Computed values

When NiAs-type NiTe (P63/mmc) (-3% uniaxial strain along [0001], other dimensions held) is calculated with LDA (remark: without LO-TO splitting), the top zone-centre optical mode is 254 cm^-1.
We ran WC on PtNi3SiGe3 (Pm, no. 6) (ε_biax = -3% in the (001) plane) and found that its computed electronic band gap is 0.00 eV.
When TiPt2Se6 (P-3m1, no. 164) (under uniaxial strain of -1.2% in the [1-100] direction) is calculated with GFN1-xTB (tight binding), the V/N is 18.6 Å3/atom.
We ran PBE+D3(BJ) on CuC5N3H4S (P2_1, no. 4) (+1% (001) biaxial strain, out-of-plane dimension fixed) (remark: doubtful) and found that its hole effective mass (harmonic mean over directions) is 1.868 m₀.
We ran SevenNet-l3i5+D3(BJ) (machine-learned potential) on Bi3Se4Br (C2/m, no. 12) (+1.6% strain along the [010] axis, no transverse cell relaxation) and found that its strain energy per atom is 1.458 meV per atom and its uniaxial stress (tension positive) is 1.016 GPa.
When CdSnO3 (R32) is calculated with PBEsol, the V/N is 13.0 Å3/atom.
We ran GFN1-xTB (tight binding) on W3MoSe8 (Pmm2) (-0.75% biaxial strain in the (010) plane) and found that its computed minimum direct energy gap is 1.358 eV.
When CdAl2SiO6 (P-6m2, no. 187) is calculated with PBEsol, the density is 4.290 g/cm^3, the average nearest-neighbor distance ⟨d_NN⟩ is 1.849 Å, the lattice constant a is 3.241 Å, the c-axis lattice parameter is 12.36 Å and the average nearest-neighbor distance at the 6-coordinate Al site is 2.086 Å.
We ran PET-MAD-S 1.6 (machine-learned potential) on Sn2SSe (R-3m, no. 166) and found that its V/N is 26.0 Å3/atom.
When In2AlPAs2 (Imm2, no. 44) is calculated with TASK, the average electron effective mass is 0.12 m₀.
We ran HSE06 on HfSn3O8 (C222, no. 21) and found that its computed minimum direct energy gap is 4.258 eV.
When niobium pentoxide (Nb2O5) (Pmmn, no. 59) is calculated with PBEsol (remark: without LO-TO splitting), the top zone-centre optical mode is 968 cm^-1. As measured, Nb2O5 (H, P2/m) has a highest zone-centre phonon of 995 cm⁻¹ (298 K).
We ran r2SCAN+D3(BJ) on SnSSe (Cm) (+2% biaxial strain in the (001) plane) and found that its hole effective mass (harmonic mean over directions) is 0.471 m₀, its strain energy per atom is 4.150 meV per atom and its average in-plane normal stress (+ tensile, − compressive) is 1.314 GPa.
When CsGeI3 (R3m) (+1% biaxial strain in the (11-20) plane) is calculated with PBEsol, the ε_⊥ (normal to the (11-20) plane) is -0.626 %.
We ran HSE06@PBE on Rb2AgSbO4 (P21/m) (on the lattice of Rb2AgAsO4) and found that its computed electronic band gap is 2.36 eV.
When Fe3Ag2TeO8 (P-1, no. 2) is calculated with r2SCAN, the magnetization M is 0.30 μ_B/atom.
When NbMo2CrN4 (P2/m, no. 10) (under uniaxial strain of +2.25% in the [100] direction) is calculated with PBEsol, the lattice constant a is 4.980 Å, the lattice constant b is 2.809 Å, the c-axis lattice parameter is 5.530 Å, the density is 8.433 g/cm^3, the average nearest-neighbor distance ⟨d_NN⟩ is 2.120 Å and the minimum first-shell coordination distance d_min of Mo is 2.131 Å.
We ran PBE+D4 on CdHgSTe (Pmm2) (+1% biaxial strain in the (001) plane) and found that its strain energy per atom is 0.680 meV per atom and its average in-plane normal stress (+ tensile, − compressive) is 0.358 GPa.
When BN (P63/mmc) (+1% biaxial strain in the (0001) plane) is calculated with LDA, the average electron effective mass is 0.49 m₀.
We ran revTPSS on W4N3 (I4/mmm, no. 139) (P = 2 GPa) and found that its density of states N(E) averaged over approximately E_F ± 0.2 eV is 0.715 states/eV per atom.
We ran PET-OMat-S (machine-learned potential) on InGaS3 (C2/m, no. 12) (+2% (100) biaxial strain, out-of-plane dimension fixed) and found that its strain energy per atom is 7.886 meV per atom and its average in-plane normal stress (+ tensile, − compressive) is 2.640 GPa.
When CaF2-type cobalt disilicide (under uniaxial strain of +1% in the [111] direction) is calculated with SevenNet-0 (machine-learned potential) (remark: without LO-TO splitting), the top zone-centre optical mode is 322 cm^-1.
When a 2D slab of Sn3S2Se4 is calculated with LDA (remark: doubtful), the EA is 5.38 eV.
We ran LAK on In4AlBP6 (P3m1, no. 156) (remark: doubtful: it includes the strain energy of another functional's geometry) and found that its ΔH_f is -0.23 eV atom⁻¹.
We ran PBE on Ir4AlGa3 (Im-3m, no. 229) (remark: doubtful) and found that its density of states N(E) averaged over approximately E_F ± 0.2 eV is 0.356 states/eV per atom.
We ran PBEsol on NbWO5 (Pmc2_1, no. 26) and found that its density of states N(E) averaged over approximately E_F ± 0.4 eV is 0.289 states/eV per atom.
We ran PET-MAD-S 1.6 (machine-learned potential) on MoSi2C3 (P3m1, no. 156) and found that its polycrystalline shear modulus in the Voigt-Reuss-Hill approximation is 120.3 GPa, its modulus of elasticity (Hill average) is 303.4 GPa, its C11 is 394.6 GPa, its C12 is 124.1 GPa, its C13 is 104.5 GPa and its C33 is 445.4 GPa.
When Si2GeSn (P-4m2, no. 115) is calculated with PBEsol, the ΔH_f is 0.11 eV atom⁻¹.
When GaAlAsSb (Pmm2, no. 25) is calculated with PBE+D3(BJ), the ΔH_f is -0.21 eV atom⁻¹.
When La2LuAlO6 (C2/m, no. 12) (under uniaxial strain of -3.6% in the [010] direction) is calculated with LAK, the V/N is 12.9 Å3/atom.
When Bi3AlO6 (Imm2, no. 44) is calculated with MACE-MPA-0 (machine-learned potential) (remark: without LO-TO splitting), the top zone-centre optical mode is 615 cm^-1.
When EuPdCdIn (F-43m, no. 216) is calculated with MACE-MPA-0 (machine-learned potential) (remark: without LO-TO splitting), the top zone-centre optical mode is 121 cm^-1.